First-principles data

crystal	symmetry	method	remark	formation energy [eV/atom]
LaInGa	P6_3/mmc, No. 194	DFT-HSE06	doubtful: it includes the strain energy of another functional's geometry	-0.65